compound & space group & case & functional & remark & result \\
\hline
Sr₂Mn₂SiGe & Pmm2 & - & PET-OMat-S (machine-learned potential) & - & lowest zone-centre optic mode frequency (negative when imaginary) 79.28 cm⁻¹ \\
HfZrO4 & P-4m2 & -0.8% uniaxial strain along [001] & optB88-vdW & - & calculated band gap Eg 4.18 eV \\
ordered Ge₀.₉Si₀.₁ & I-4m2 & +1.2% equibiaxial strain in (001) & GFN1-xTB (tight binding) & - & strain energy 2.259 meV per atom; average of the two in-plane principal stresses (tension taken as positive) 1.222 GPa \\
In₂Ga₃Sc₃N₈ & Pm & - & PET-OMAD-S (machine-learned potential) & - & GH 50.91 GPa; Young's modulus (Voigt–Reuss–Hill average) 136.8 GPa; polycrystalline Poisson's ratio ν (Hill average) 0.343; speed of sound (longitudinal, polycrystalline) 6.328 km/s; transverse sound velocity vt of the polycrystalline aggregate 3.091 km/s; θD from elastic constants 435.7 K \\
CdZnSc₄O₈ & F-43m & lattice fixed to that of CdZnIn₄O₈ & optB88-vdW & doubtful & orientationally averaged effective hole mass (harmonic average) 0.944 m0 \\
InScO3 & P3m1 & - & DFT (PBE) & doubtful & orientationally averaged effective hole mass (harmonic average) 1.861 m0 \\
InGaCdO₄ & R3m & - & CHGNet 0.3.0 (machine-learned potential) & - & lowest zone-centre optic mode frequency (negative when imaginary) 61.63 cm⁻¹ \\
ZrNb₄C₂N₃ & R-3m & under an applied pressure of 5 GPa & PET-OMat-S (machine-learned potential) & - & atomic volume 11.3 Å3/atom \\